Simulation summary

amorphous Al$_2$O$_3$ film surface with an areal OH density of 7.2/nm², reaction [C4H12NSi]* + Mo(PhEt)2 → [C4H12NSi]Mo(PhEt)* + PhEt (Mo(PhEt)2 = bis(ethylbenzene)molybdenum) at a full inhibitor layer of bis(dimethylamino)dimethylsilane (bound by SiMe2(NMe2)2 + H* → SiC4H12N* + C2H7N; 1.8 per nm²), 1.11 nm² cell, gas at 10 Pa by transition-state theory on HSE06-D3(BJ)//r2SCAN+rVV10 (remark: not checked against measurements; from a constrained structure, not a true saddle; one patch of a glass that a learned potential made; the slab has a lower form; with estimated vibrations) => log10 of the reactive sticking probability at 250 °C -21.3
reaction Al(Me-amd)* → Al* + Me-amd* on Al-terminated θ-CuAl2(001) precovered with 8.2 N per nm², 1.46 nm² cell, Me-amd: N,N'-dimethylacetamidinate by harmonic transition-state theory on r2SCAN+rVV10//rev-vdW-DF2 (remark: the same calculation in rev-vdW-DF2 missed its lab check on clean surfaces' barriers; the surface itself rearranges; the saddle has no imaginary mode on a rigid slab; the search may have missed a lower arrangement of the layer; may include a further rebuilding of the surface; the barrier may be too low, as DFT didn't follow the whole path; DFT didn't follow the whole path) => decadic logarithm of the forward rate coefficient in s⁻¹ at 200 °C -1.8, decadic logarithm of the forward rate coefficient in s⁻¹ at 300 °C 0.3, decadic logarithm of the forward rate coefficient in s⁻¹ at 400 °C 1.8
otherwise H-terminated Si(001)-(2×1) with a top layer of Ge, reaction Cl* + H* → HCl(g) (recombinative desorption; both atoms leave one Ge atom) with both atoms from the first of two neighbouring top atoms that aren't dimerised (GeH-Cl and GeH-H), 2.36 nm² cell by ωB97M-V//r2SCAN+rVV10 (remark: not checked against measurements) => reaction energy to the separated products 1.58 eV, ΔE(ads. products), pre-desorption reaction energy 1.42 eV, E$_{des}$ of the gaseous product 0.16 eV
a-In–Ga–Zn–O with cation ratio In:Ga:Zn = 10:1:1, In atom (bonded to 4 O; 3.94 Å from the defect) at an O vacancy (charge +2; the missing O was bonded to 3 In and 1 Zn; nearest metals Zn at 2.1 Å, In at 2.2 Å, In at 2.3 Å, In at 2.3 Å and Ga at 3.4 Å) by LAK on r2SCAN geometries (remark: such values missed their lab check, which had only other elements; a learned potential made the glass) => ¹¹⁵In NMR quadrupolar coupling parameter C_Q -302 MHz
gaseous YBr⁺, doublet, cation of: yttrium monobromide by ωB97X-D3(BJ) => Hirshfeld charge on Y 1.09 e, Hirshfeld charge on Br -0.09 e, Hirshfeld spin population on the Y atom 0.98, Hirshfeld spin population on the Br atom 0.02
Sc(Me-amd) adsorbed on Sc/Si-terminated ScSi(010) (axes c < a < b), Me-amd: N,N'-dimethylacetamidinate by optB88-vdW//rev-vdW-DF2 (remark: the same calculation in rev-vdW-DF2 missed its lab check; the program warned about an electronic state) => energy of formation from Sc(s), CH$_4$(g), NH$_3$(g) and H$_2$(g) 2.15 eV
germanium (100) surface, 2×1 dimer reconstruction, with one hydrogen atom on each dimer atom, GeH4 adsorbed, 1.28 nm² cell by transition-state theory on optB88-vdW//r2SCAN+rVV10 (remark: not checked against measurements) => log10(k$_{des}$/s⁻¹) for molecular desorption at 150 °C 12.1, log10(k$_{des}$/s⁻¹) for molecular desorption at 250 °C 12.5, log10(k$_{des}$/s⁻¹) for molecular desorption at 350 °C 12.7, log10(k$_{des}$/s⁻¹) for molecular desorption at 450 °C 12.9
O2 adsorbed on hydroxylated monoclinic HfO2(-111), with 2.3 terminal OH, 2.3 bridging OH and 2.3 H2O per nm², coverage 0.76 per nm², intact by r2SCAN+rVV10 => net QTAIM charge of the adsorbate -0.02 e, E$_{vac}$(after adsorption) − E$_{vac}$(before adsorption) -0.10 eV, adsorbate spin magnetic moment from Hirshfeld partitioning (absolute value) 1.95 μ_B
the gas-phase dissociation AsH2(NHtBu) → AsH2 + NHtBu by r2SCAN-D4//ωB97X-D3(BJ) (remark: not checked against measurements) => bond dissociation energy at 0 K 2.28 eV
diamond cubic Si (Fd-3m), Be on Si's site, charge -1, spin 1/2, about C3v symmetry by r2SCAN on HSE06 geometries (remark: probably depends on the cell's size) => total spin population on the Be atoms 0.10 electrons, total spin population on the Si atoms 0.90 electrons
InGaZnO$_4$ in a low-density amorphous state at 5.24 g/cm³, O atom (bonded to 2 In and 2 Zn; 3.53 Å from the defect) at interstitial H (charge +1; as a hydroxyl; nearest metals Zn at 2.6 Å, Zn at 2.6 Å, In at 2.8 Å, In at 2.9 Å and Ga at 3.2 Å) by LAK on r2SCAN geometries (remark: such values missed their lab check; a learned potential made the glass) => ¹⁷O quadrupolar coupling constant C_Q 2.84 MHz
gaseous IrO2(OH), name: hydroxodioxoiridium by r2SCAN-D4//ωB97X-D3(BJ) => E(triplet) − E(singlet) 0.43 eV
zinc-blende GaAs, defect pair of a vacancy on the gallium sublattice and oxygen replacing arsenic (V$_\text{Ga}$–O$_\text{As}$), charge -1, spin 1/2, about Cs symmetry, nucleus: As with 4 Ga at 2.45 to 2.50 Å, 4.17 Å from the atom with the most spin, mean of 2 alike by DD-PBE0 on HSE06 geometries => ⁷⁵As nuclear quadrupole coupling constant 14.7 MHz, N↑ − N↓ in the atom's Voronoi cell 0.039 electrons
gas-phase reaction Pt(allyl)2 → Pt(allyl) + allyl by PBE0-D3(BJ) => closest Pt···C distance to the leaving ligand in the undissociated reactant 2.100 Å, maximum Pt-C distance to the leaving ligand in the reactant 2.153 Å, sum of Wiberg-Mayer bond orders to the leaving ligand 1.22, Bader charge of the leaving ligand in the reactant -0.15 e, electronic dissociation energy to unrelaxed fragments 470 kJ mol⁻¹
single gas-phase pair of neutral Be and Rb atoms, lowest electronic state found, spin-unrestricted by scalar-relativistic r2SCAN => spin-squared expectation value ⟨S²⟩ at 0.1 Å 3.75, spin-squared expectation value ⟨S²⟩ at 0.125 Å 3.75, spin-squared expectation value ⟨S²⟩ at 0.15 Å 3.76, spin-squared expectation value ⟨S²⟩ at 0.2 Å 3.76, spin-squared expectation value ⟨S²⟩ at 0.25 Å 3.76, spin-squared expectation value ⟨S²⟩ at 0.3 Å 3.76
amorphous Si$_3$N$_4$ with 4.3×10¹⁴ cm⁻² NH$_2$ and 4.3×10¹⁴ cm⁻² NH, reaction N-H* + HfCp2Me2 → N-Hf(C5H5)Me2* + CpH (HfCp2Me2 = bis(cyclopentadienyl)dimethylhafnium), 1.16 nm² cell by r2SCAN+rVV10 (remark: this method missed its lab check on barriers; an approximate top, which may be no true saddle; its edge-sharing tetrahedra may be unusually reactive; one patch of a glass that a learned potential made; the slab has a lower form) => energy barrier with respect to the adsorbed state 2.06 eV, ΔE$_{TS}$ (vs. separated reactants) 1.20 eV